{"compound": "low-density a-InGaZnO4 (ρ = 4.75 g/cm³)", "system": "Ga atom (bonded to 4 O; 2.43 Å from the defect) at interstitial H (charge -1; as a hydroxyl; nearest metals Ga at 2.4 Å, Zn at 2.6 Å, In at 2.6 Å, Ga at 3.0 Å and Ga at 3.1 Å)", "method": "LAK on r2SCAN geometries", "remark": "such values missed their lab check; a learned potential made the glass; metals trap two of the electrons, and in HSE06 such forms are almost never as stable as charge +1; includes a lasting rearrangement of the glass", "⁷¹Ga NMR quadrupolar coupling parameter C_Q [MHz]": 27.5}
{"compound": "amorphous In-Ga-Zn oxide (In:Ga:Zn = 2:1:2)", "system": "Ga atom (bonded to 4 O and 1 H; to 4 O without the defect; 2.12 Å from the defect) at interstitial H (charge -1; as H on metal; nearest metals Ga at 1.6 Å, Ga at 2.1 Å, Zn at 2.9 Å, Ga at 3.2 Å and Ga at 3.2 Å)", "method": "HSE06 on r2SCAN geometries", "remark": "such values missed their lab check; a learned potential made the glass; usually not the lowest form at this charge", "⁷¹Ga NMR quadrupolar coupling parameter C_Q [MHz]": -16.3}
{"compound": "amorphous Ga2O3 (a-Ga2O3)", "system": "Ga atom (bonded to 5 O; 3.62 Å from the defect) at interstitial H (charge -1; as H on metal; nearest metals Ga at 1.6 Å, Ga at 2.8 Å, Ga at 2.9 Å, Ga at 3.0 Å and Ga at 3.2 Å)", "method": "r²SCAN", "remark": "such values missed their lab check; a learned potential made the glass; usually not the lowest form at this charge", "⁷¹Ga NMR quadrupolar coupling parameter C_Q [MHz]": -9.8, "EFG asymmetry parameter η": 0.78}
{"compound": "a-InGaZnO (In:Ga:Zn = 1:4:1)", "system": "Ga atom (bonded to 4 O; 3.79 Å from the defect) at an O vacancy (charge +2; the missing O was bonded to 3 Ga; nearest metals Ga at 2.0 Å, Ga at 2.1 Å, Ga at 2.2 Å, Ga at 2.9 Å and Ga at 3.5 Å)", "method": "HSE06 on r2SCAN geometries", "remark": "such values missed their lab check; a learned potential made the glass; includes a lasting rearrangement of the glass; the sign means little, as η is near 1", "⁷¹Ga NMR quadrupolar coupling parameter C_Q [MHz]": 14.7}
{"compound": "a-InGaZnO (In:Ga:Zn = 1:3:6)", "system": "Ga atom (neighbours O at 1.82, 1.89 and 1.90 Å; H at 1.55 Å; nearest metal Zn at 2.90 Å; 1.55 Å from the defect) at an O vacancy holding one H (charge +1; as H on metal; the missing O was bonded to 2 Ga and 1 Zn; nearest metals Ga at 1.8 Å, Zn at 2.3 Å, Ga at 2.3 Å, Zn at 3.1 Å and Ga at 3.1 Å)", "method": "r²SCAN", "remark": "such values missed their lab check; a learned potential made the glass", "⁷¹Ga NMR quadrupolar coupling parameter C_Q [MHz]": -25.6, "EFG asymmetry parameter η": 0.38}
{"compound": "a-InGaZnO (In:Ga:Zn = 1:1:4)", "system": "Ga atom (bonded to 4 O; 3.44 Å from the defect) at an O vacancy (charge +2; the missing O was bonded to 1 In and 3 Zn; nearest metals Zn at 2.0 Å, Zn at 2.3 Å, In at 2.4 Å, Zn at 2.6 Å and Zn at 3.3 Å)", "method": "HSE06 on r2SCAN geometries", "remark": "such values missed their lab check; a learned potential made the glass", "⁷¹Ga NMR quadrupolar coupling parameter C_Q [MHz]": -13.4}
{"compound": "a-InGaZnO (In:Ga:Zn = 1:2:1)", "system": "Ga atom (bonded to 5 O at 1.86 to 2.28 Å), melt-quench model no. 1, without defects", "method": "r²SCAN", "remark": "such values missed their lab check; a learned potential made the glass", "⁷¹Ga NMR quadrupolar coupling parameter C_Q [MHz]": -12.8, "EFG asymmetry parameter η": 0.65}
{"compound": "non-crystalline Ga-Zn oxide of metal composition Ga:Zn = 5:1", "system": "Ga atom (bonded to 4 O; 2.48 Å from the defect) at interstitial H (charge +1; as a hydroxyl; nearest metals Ga at 2.5 Å, Zn at 2.6 Å, Ga at 2.8 Å, Ga at 3.4 Å and Zn at 3.5 Å)", "method": "r²SCAN", "remark": "such values missed their lab check; a learned potential made the glass; includes a lasting rearrangement of the glass", "⁷¹Ga NMR quadrupolar coupling parameter C_Q [MHz]": -16.6, "EFG asymmetry parameter η": 0.82}
{"compound": "a-InGaZnO (In:Ga:Zn = 10:1:1)", "system": "Ga atom (bonded to 4 O at 1.82 to 1.84 Å), melt-quench model no. 1, without defects", "method": "HSE06 on r2SCAN geometries", "remark": "such values missed their lab check; a learned potential made the glass", "⁷¹Ga NMR quadrupolar coupling parameter C_Q [MHz]": -12.2}
{"compound": "a-InGaZnO (In:Ga:Zn = 2:2:1)", "system": "Ga atom (bonded to 5 O at 1.88 to 1.98 Å), melt-quench model no. 3, without defects", "method": "HSE06 on r2SCAN geometries", "remark": "such values missed their lab check; a learned potential made the glass", "⁷¹Ga NMR quadrupolar coupling parameter C_Q [MHz]": -8.3}
{"compound": "a-InGaZnO (In:Ga:Zn = 3:1:2)", "system": "Ga atom (bonded to 4 O at 1.83 to 1.86 Å), melt-quench model no. 1, without defects", "method": "LAK on r2SCAN geometries", "remark": "such values missed their lab check; a learned potential made the glass", "⁷¹Ga NMR quadrupolar coupling parameter C_Q [MHz]": -11.0}
{"compound": "amorphous Ga-Zn oxide (Ga:Zn = 2:1)", "system": "Ga atom (bonded to 4 O at 1.86 to 1.89 Å), defect-free, quenched sample 1", "method": "r2SCAN with semicore states", "remark": "such values missed their lab check; a learned potential made the glass", "⁷¹Ga NMR quadrupolar coupling parameter C_Q [MHz]": -15.1}
{"compound": "a-InGaZnO (In:Ga:Zn = 2:1:1)", "system": "Ga atom (bonded to 4 O; to 5 O without the defect; 2.50 Å from the defect) at an O vacancy (charge +2; the missing O was bonded to 2 Ga and 1 Zn; nearest metals Zn at 2.0 Å, Ga at 2.2 Å, Ga at 2.3 Å, Ga at 2.5 Å and Ga at 3.3 Å)", "method": "HSE06 on r2SCAN geometries", "remark": "such values missed their lab check; a learned potential made the glass", "⁷¹Ga NMR quadrupolar coupling parameter C_Q [MHz]": 24.9}
{"compound": "non-crystalline In-Ga oxide of metal composition In:Ga = 1:2", "system": "Ga atom (bonded to 4 O; 3.43 Å from the defect) at an O vacancy (charge 0; the missing O was bonded to 1 In and 2 Ga; nearest metals Ga at 1.4 Å, Ga at 2.0 Å, In at 2.1 Å, Ga at 3.4 Å and Ga at 3.4 Å)", "method": "LAK on r2SCAN geometries", "remark": "such values missed their lab check; a learned potential made the glass", "⁷¹Ga NMR quadrupolar coupling parameter C_Q [MHz]": -16.7}
{"compound": "a-InGaZnO (In:Ga:Zn = 2:3:1)", "system": "Ga atom (bonded to 4 O at 1.83 to 1.96 Å), melt-quench model no. 2, without defects", "method": "r²SCAN", "remark": "such values missed their lab check; a learned potential made the glass", "⁷¹Ga NMR quadrupolar coupling parameter C_Q [MHz]": 28.2, "EFG asymmetry parameter η": 0.36}
{"compound": "a-InGaZnO (In:Ga:Zn = 1:3:2)", "system": "Ga atom (bonded to 4 O; 2.94 Å from the defect) at interstitial H (charge +1; as a hydroxyl; nearest metals Ga at 2.4 Å, Zn at 2.5 Å, Ga at 2.9 Å, In at 3.0 Å and In at 3.0 Å)", "method": "r²SCAN", "remark": "such values missed their lab check; a learned potential made the glass", "⁷¹Ga NMR quadrupolar coupling parameter C_Q [MHz]": -15.0, "EFG asymmetry parameter η": 0.23}